Simulation summary

wurtzite BeO in P6₃mc, no. 186, gallium substituting for beryllium; r2SCAN with HSE06 band edges; emission bandwidth at 300 K for hole capture by a center of charge -1: 0.95 eV
Al2SbAs in I-42d, (110) surface, ending in Al over SbAs; r2SCAN+rVV10; surface formation energy: 0.85 J/m2
smirnite (Bi₂O₅Te), self-trapped electron polaron; r2SCAN+rVV10; trapping energy: 0.02 eV; trap level below the conduction band edge: 0.76 eV; lattice deformation energy: 0.74 eV
Cd₂HgTe₃ in Cmc2₁, no. 36, antisite tellurium on the mercury sublattice; HSE; (2+/+) CTL above the VBM: 0.09 eV; (2+/+) CTL below the CBM: 0.97 eV; (+/0) CTL above the VBM: 0.25 eV; (+/0) CTL below the CBM: 0.81 eV
Sn₃Sc in Cmcm, no. 63, (110) slab, terminated by Sn over Sn, Sn and Sc; r²SCAN; vacuum work function: 4.33 eV
RhSr₂O₄ in I4/mmm, no. 139, (001) slab, terminated by O over Sr; r²SCAN; local magnetic moment of the topmost Rh atoms: 0.57 μB
LuTiSi in P4/nmm, (100) surface, ending in LuTiSi over LuTiSi; r²SCAN; vacuum work function: 3.66 eV
Bi₂La₄S₉ in Pnma, no. 62, (001) slab, terminated by S over Bi, from the bulk band edges; r2SCAN+rVV10; electron affinity (EA): 3.77 eV